Sc/Nb co-substituted Pca2₁ ZrO₂ (Sc on 12.5% of cation sites, Nb on 12.5% of cation sites), 0 GPa, one Zr₂₄Sc₄Nb₄O₆₄ quasirandom supercell, spatially uniform +P to −P switching, tetragonal pathway by r2SCAN+rVV10 -> mean displacement of the anion sublattice relative to the cation sublattice 0.569 Å, effective charge of an anion over its travel -1.99 e
elementary step SiClF* + * → SiF* + Cl* on tetragonal MoSi₂(112) with Si termination by harmonic transition-state theory on RPBE//rev-vdW-DF2 -> log10(kf/s⁻¹) at 200 °C 8.9, log10(kf/s⁻¹) at 300 °C 9.5, log10(kf/s⁻¹) at 400 °C 9.9
a 4-atom Ru cluster on α-cristobalite SiO2(101) with 4.9 F per nm², lowest form found, unreacted with the surface by rev-vdW-DF2 (remark: the same calculation in r2SCAN+rVV10 missed its lab check; rests on an intact structure that is metastable against reacting with the surface; a cluster reacted with the surface in this method; the flat form may be barely stable, or a saddle) -> E/atom above the bulk metal 3.74 eV, mean adsorption energy per atom relative to free atoms (positive = exothermic) 3.42 eV, energy to split into supported clusters of 2 and 2 atoms 5.16 eV
non-crystalline In–Ga–Zn oxide with [In]:[Ga]:[Zn] = 2:1:1, In atom (bonded to 5 O; 3.46 Å from the defect) at interstitial H (charge -1; as H on metal; nearest metals Ga at 1.5 Å, In at 2.3 Å, In at 2.9 Å, In at 3.1 Å and In at 3.3 Å) by HSE06 on r2SCAN geometries (remark: such values missed their lab check, which had only other elements; a learned potential made the glass; usually not the lowest form at this charge; includes a lasting rearrangement of the glass) -> ¹¹⁵In NMR quadrupolar coupling parameter C_Q -326 MHz
adsorbed CH3CO2H on the bare (110) facet of GaAs, not dissociated, surface concentration 0.74E14 cm-2 by HSE06-D3//r2SCAN+rVV10 (remark: the same calculation in r2SCAN+rVV10 missed its lab check) -> E_slab+ads − E_slab − E_ads,free -1.08 eV
the third transition state in the aqueous cleavage of the Si-N bond of Si(SiH3)(NH2)2-NHSiH3 (a cluster model of silicon-rich nitride) by H3PO4, 3 further explicit waters, etchant at 1 mol/L, associative path; at this point: 3 H transfers by B3LYP-D4/C-PCM -> interatomic distance r(Si-N) for the bond to the departing group 1.804 Å, magnitude of the imaginary frequency ν‡ 685 cm^-1
amorphous AlN, reaction Al-N + NH3 → Al-NH2 + H-N of one molecule with one Al-N bond, at one 1.86 Å bond picked for a low transition state, with the attacked Al bonded to 4 N, and the leaving N to 4 Al at angles of 86°, 107° and 162° to the bond by PBE0-D3(BJ) on r2SCAN+rVV10 geometries (remark: a learned potential made the glass) -> calculated Eg (Γ point, unreacted cell without the molecule) 4.21 eV, calculated zone-center band gap of the supercell with the intact molecule next to the reaction site 4.35 eV
amorphous In-Ga oxide (In:Ga = 1:2), O atom (bonded to 2 In and 1 Ga; 3.82 Å from the defect) at interstitial H (charge -1; as a hydroxyl; nearest metals In at 2.6 Å, In at 2.7 Å, Ga at 2.9 Å, Ga at 3.0 Å and Ga at 3.2 Å) by DFT (r2SCAN) (remark: such values missed their lab check; a learned potential made the glass; metals trap two of the electrons, and in HSE06 such forms are almost never as stable as charge +1; includes a lasting rearrangement of the glass) -> ¹⁷O C_Q 4.98 MHz, electric-field-gradient (EFG) asymmetry η 0.18